{"compound": "hexagonal NaCaI3", "space_group": "P-6c2, hexagonal", "method": "r2SCAN+rVV10", "average Bader volume per Na atom [Å^3]": 10.2, "average Bader volume per Ca atom [Å^3]": 14.5, "average Bader volume per I atom [Å^3]": 54.2}
{"compound": "orthorhombic Ca3Sn2O7", "space_group": "Cmc21, orthorhombic", "method": "DFT (r2SCAN)", "m*_DOS (electrons) [m0]": 0.45, "CB effective density of states at 300 K [per cm³]": 7.6e+18, "energy separation between the two lowest conduction bands [eV]": 1.41, "mh [m0]": 9.7, "mh* (DOS) [m0]": 17, "Nv at 300 K [per cm³]": 1.7e+21}
{"compound": "monoclinic Ca2LuBiO6", "space_group": "P21/c, monoclinic", "method": "DFT (r2SCAN)", "electron effective mass m* [m0]": 0.73}
{"compound": "cubic Y7Mg", "space_group": "Fm-3m, cubic", "method": "DFT (r2SCAN)", "plasma energy ħω_p [eV]": 2.32, "square root of the mean-square Fermi velocity [×10⁵ m/s]": 2.10, "product of electrical resistivity ρ and carrier mean free path λ [×10⁻¹⁶ Ω m²]": 21.4}
{"compound": "Sc6Mg5Bi", "space_group": "Cmmm", "method": "DFT (r2SCAN)", "calculated band-gap energy (incl. SOC) [eV]": 0.00}
{"compound": "PuTc2Ge2C", "space_group": "P4/mmm", "method": "DFT (r2SCAN)", "average Bader volume per Pu atom [Å^3]": 20.0, "average Bader volume per Tc atom [Å^3]": 14.9, "average Bader volume per Ge atom [Å^3]": 17.0, "average Bader volume per C atom [Å^3]": 9.9}
{"compound": "Sc6PS4", "space_group": "Cmcm", "method": "DFT (r2SCAN)", "nearest-neighbour bond length d(Sc–S) [Å]": 2.49, "nearest-neighbour bond length d(Sc–P) [Å]": 2.61}
{"compound": "monoclinic Ta7Nb3", "space_group": "P21/m, monoclinic", "method": "DFT (r2SCAN)", "DOS at EF with SOC [per eV per atom]": 1.26, "E_coh with spin-orbit coupling [eV/atom]": 7.17}
{"compound": "monoclinic MnIn(BF4)F2", "space_group": "C2, monoclinic", "method": "r2SCAN+U", "number of 3d electrons per manganese atom in filled states": 5.1, "DOS-weighted average of E − E_VBM over occupied Mn 3d states [eV]": -2.73, "number of 5s electrons per indium atom in filled states": 1.9, "DOS-weighted average of E − E_VBM over occupied In 5s states [eV]": -1.07, "number of 5p electrons per indium atom in filled states": 0.4, "DOS-weighted average of E − E_VBM over occupied In 5p states [eV]": -3.15}
{"compound": "rhombohedral Y2MgNiO6", "space_group": "R-3, rhombohedral", "method": "r2SCAN+U", "Vzz(Ni) [×10²¹ V/m²]": -0.71, "nickel electric field gradient (EFG) asymmetry parameter": 0.00, "Ni quadrupolar coupling constant CQ (absolute value) [MHz]": 2.78, "highest-frequency Ni NQR line [MHz]": 1.39, "Vzz(O) [×10²¹ V/m²]": 9.60, "oxygen electric field gradient (EFG) asymmetry parameter": 0.27}
{"compound": "orthorhombic Fe5B2", "space_group": "Cmmm, orthorhombic", "method": "DFT (r2SCAN)", "ε2^inter(0.5 eV)": 66, "ε2^inter(0.75 eV)": 45, "ε2^inter(1 eV)": 36, "ε2^inter(1.25 eV)": 30, "ε2^inter(1.5 eV)": 26, "ε2^inter(2 eV)": 25}
{"compound": "rhombohedral CuMn3Cr8S16", "space_group": "R3m, rhombohedral", "method": "DFT (r2SCAN)", "modulus of rigidity (G) [GPa]": 33.7, "tensile modulus [GPa]": 90.0, "lateral contraction ratio ν": 0.34, "crystal density [g cm⁻³]": 3.78, "bulk modulus (K) [GPa]": 91.8, "universal elastic anisotropy index": 0.09}
{"compound": "orthorhombic CdSiAsP", "space_group": "I212121, orthorhombic", "method": "DFT (r2SCAN)", "electron effective mass along b [m0]": 0.29, "electron m* (∥ a) [m0]": 0.30, "electron effective mass along [001] [m0]": 0.51}
{"compound": "Cs2K2TiO4", "space_group": "I-42m", "method": "r2SCAN+rVV10", "nearest-neighbour bond length d(Ti–O) [Å]": 1.83, "nearest-neighbour bond length d(K–O) [Å]": 2.61, "nearest-neighbour bond length d(Cs–O) [Å]": 2.88}
{"compound": "CoMn2SiO4", "space_group": "Cm", "method": "r2SCAN+U", "number of 2p electrons per oxygen atom in filled states": 5.2, "DOS-weighted average of E − E_VBM over occupied O 2p states [eV]": -5.95}
{"compound": "monoclinic Y3GeTe2", "space_group": "C2/m, monoclinic", "method": "hybrid DFT (HSE06)", "calculated band-gap energy (incl. SOC) [eV]": 0.00}
{"compound": "tetragonal ZrPd6Sn", "space_group": "P4/mmm, tetragonal", "method": "DFT (r2SCAN)", "mean atoms-in-molecules (AIM) charge on Zr [e]": 1.83, "mean atoms-in-molecules (AIM) charge on Pd [e]": -0.44, "mean atoms-in-molecules (AIM) charge on Sn [e]": 0.82}
{"compound": "monoclinic Pd4GeSi3", "space_group": "Pm, monoclinic", "method": "DFT (r2SCAN)", "ε2^inter(0.5 eV)": 39, "ε2^inter(0.75 eV)": 24, "ε2^inter(1 eV)": 20, "ε2^inter(1.25 eV)": 15, "ε2^inter(1.5 eV)": 15, "ε2^inter(2 eV)": 19}
{"compound": "cubic ScCoCuAl", "space_group": "F-43m, cubic", "method": "DFT (r2SCAN)", "average Bader volume per Sc atom [Å^3]": 10.1, "average Bader volume per Co atom [Å^3]": 18.5, "average Bader volume per Cu atom [Å^3]": 17.9, "average Bader volume per Al atom [Å^3]": 10.8}
{"compound": "MnPt3Ga", "space_group": "C2/c", "method": "DFT (r2SCAN)", "ρλ along the worst axis [×10⁻¹⁶ Ω m²]": 21.6}
{"compound": "Zr8Pd3Cu", "space_group": "P4/mmm", "method": "DFT (r2SCAN)", "number of 4d electrons per zirconium atom in filled states": 3.1, "zirconium 4d band centre (filled states only, Fermi level at zero) [eV]": -1.66, "number of 4d electrons per palladium atom in filled states": 9.2, "palladium 4d band centre (filled states only, Fermi level at zero) [eV]": -3.81, "number of 3d electrons per copper atom in filled states": 9.7, "copper 3d band centre (filled states only, Fermi level at zero) [eV]": -3.28}
{"compound": "Na2LiSbCl6", "space_group": "R3", "method": "r2SCAN+rVV10 shifted to the HSE06 gap", "absorption threshold for vertical transitions at α = 1 μm⁻¹ [eV]": 4.41, "calculated absorption onset relative to the band gap [eV]": 0.12, "absorption threshold for vertical transitions at α = 10 μm⁻¹ [eV]": 4.43, "direct contribution to the absorption coefficient at 589 nm [per μm]": 0.00, "maximum theoretical PV efficiency for a 0.5-micrometer-thick absorber (direct absorption only) [%]": 0.0}
{"compound": "trigonal TlErCr2O8", "space_group": "P-3m1, trigonal", "method": "DFT (r2SCAN)", "electron effective mass m* [m0]": 2.10}
{"compound": "orthorhombic Y2Ag5Zn5", "space_group": "Pmmm, orthorhombic", "method": "DFT (r2SCAN)", "bulk modulus [GPa]": 95}